DFT results

- AgPO2 (space group P4mm): LDA density of states N(E) averaged over approximately E$_{F}$ ± 0.2 eV 0.123 states/eV per atom